Calculated properties

O at the Σ11 (332)[1-10] symmetric tilt grain boundary in fcc Cu (most stable interstitial site, one solute atom per 1.20 nm²) was studied in r2SCAN (remark: this method missed its lab check), where its energy change on moving the solute from an interstitial site in bulk Cu to the segregation site equals -1.00 eV.